First-principles data

compound, symmetry, case, theory, remark, net spin on the atom (in its Voronoi cell) [electrons]
diamond cubic Si, Fd-3m, "Se on Si's site next to interstitial H, charge 0, spin 1/2, about C3v symmetry, nucleus: Si with 4 Si at 2.36 Å, 5.86 Å from the atom with the most spin, mean of 6 alike", DD-PBE0 on HSE06 geometries, the cell is far too small for this state, 0.009